Calculated properties

HfNbSe4 (hafnium niobium selenide), free-standing 2D crystal / GGA-PBEsol / work function: 5.04 eV
S2Se2SnTi, free-standing 2D crystal / GGA-PBE / work function: 5.82 eV
Nb2OSe7Ta2, free-standing 2D crystal / DFT-LDA (remark: doubtful) / work function: 5.03 eV
HfS2Se2W, free-standing 2D crystal / r²SCAN / work function: 5.17 eV
titanium(IV) selenide, free-standing 2D crystal, -0.5% biaxial strain in its plane / revPBE / work function: 5.22 eV
ZrReSe4 (zirconium rhenium selenide), free-standing 2D crystal / MS2 / work function: 5.49 eV
ordered SbTa0.5Nb0.5S4, free-standing 2D crystal / GGA-PBEsol / work function: 5.62 eV
NbSnSe4 (niobium tin selenide), free-standing 2D crystal / WC (remark: doubtful) / work function: 5.34 eV
HfPtS2Te2, free-standing 2D crystal, +0.75% uniaxial strain along a shortest lattice vector / GGA-PBEsol / work function: 4.65 eV
GaNaSeTe, free-standing 2D crystal, on the lattice of InGaSeTe / revPBE (remark: doubtful) / work function: 4.53 eV
MoReS4 (molybdenum rhenium sulfide), free-standing 2D crystal, +2% biaxial strain in its plane / optB88-vdW / work function: 4.62 eV
WNbTe4 (tungsten niobium telluride), free-standing 2D crystal, +4% biaxial strain in its plane / DFT-LDA / work function: 5.27 eV
molybdenum(IV) telluride, free-standing 2D crystal, -3% biaxial strain in its plane / BLYP / work function: 4.23 eV
ZrSnSSe3, sheet, +1.2% uniaxial strain along a shortest lattice vector / GGA-PBEsol / work function: 6.03 eV
PdTaNbS6, sheet / GGA-PBE / work function: 5.53 eV
BiTaSe4 (bismuth tantalum selenide), free-standing 2D crystal, +1% uniaxial strain in its plane, at right angles to a shortest lattice vector / GGA-PBEsol / work function: 5.64 eV
NdLaI4 (neodymium lanthanum iodide), free-standing 2D crystal / GGA-PBEsol / work function: 3.84 eV
LuLaTe6 (lutetium lanthanum telluride), free-standing 2D crystal, -1.5% biaxial strain in its plane / vdW-DF-C09 / work function: 5.04 eV
VS2, sheet, +0.75% uniaxial strain in its plane, at right angles to a shortest lattice vector / revPBE / work function: 5.48 eV
BrHg2P, free-standing 2D crystal / GGA-PBEsol (remark: doubtful) / work function: 3.89 eV
WReS3Se, sheet / GGA-PBEsol (remark: doubtful) / work function: 4.43 eV
AuInS2 (gold indium sulfide), free-standing 2D crystal, on the lattice of AuInSe2 / HSE (remark: doubtful: this k-mesh is coarse for a metal) / work function: 4.72 eV
SrZrTe6 (strontium zirconium telluride), free-standing 2D crystal / GGA-PBEsol (remark: doubtful) / work function: 4.26 eV
tantalum iridium tetratelluride, free-standing 2D crystal / r²SCAN / work function: 4.53 eV